Calculated properties

Task: estimate the SCAN+rVV10 result for tetragonal Au4PtSc5 in P4/mmm.
Answer: density of states within about 0.2 eV of the Fermi level 0.553 states/eV per atom

Q: What does r²SCAN give for orthorhombic RuRe3 in Imm2 (-3.6% uniaxial strain along [001], other dimensions held)?
A: The density of states within about 0.2 eV of the Fermi level is 0.687 states/eV per atom, the mean Fermi velocity is 5.280 10⁵ m/s, the energy relative to the unstrained cell is 41.46 meV/atom and the uniaxial stress, positive in tension is -26.66 GPa.